First-principles data

[ωB97X-D3(BJ)] gaseous CH3CF=CH2, name: 2-fluoropropene: total Hirshfeld charge of the CH2 moiety = -0.03 e, net Hirshfeld charge on the carbon atom carrying no hydrogen atoms = 0.04 e, Hirshfeld charge of the fluorine atom = -0.08 e, total Hirshfeld charge of the CH3 moiety = 0.07 e
[ωB97X-D3(BJ)] gaseous CH2NMe2⁻, singlet, anion of: dimethylaminomethyl radical (remark: the ion is at best metastable): total Hirshfeld charge of the CH2 moiety = -0.57 e, Hirshfeld charge of the nitrogen atom = -0.24 e, Hirshfeld group charge of each CH3 = -0.09 e